When the Ga_Al–Mg_Al complex in AlN (charge 0, spin 1/2, about Cs symmetry, nucleus: N with 3 Al at 1.84 to 1.88 Å and 1 Mg at 1.99 Å, 3.31 Å from the atom with the most spin, mean of 2 alike) is calculated with HSE06 (remark: the sign means little, as η is near 1), the quadrupolar coupling constant CQ for nitrogen-14 is 0.52 MHz and the quadrupolar asymmetry parameter ηQ is 0.95.
We ran r2SCAN on HSE06 geometries on the Al_B–B_N complex in hexagonal BN (at the measured lattice, charge +1, spin 1/2, about Cs symmetry, nucleus: N with 3 B at 1.45 to 1.47 Å, 2.41 Å from the atom with the most spin, mean of 2 alike) and found that its quadrupolar coupling constant CQ for nitrogen-14 is -0.36 MHz and its net unpaired spin inside the atomic Voronoi polyhedron is 0.031 electrons.